DFT results

When Sr8CuIn2 (space group C2/m) is calculated with r2SCAN meta-GGA, the volume is 40 Å³/atom.

We ran r2SCAN+rVV10 on Y3Se4 (space group C2/m, #12) and found that its volume is 28 Å³/atom.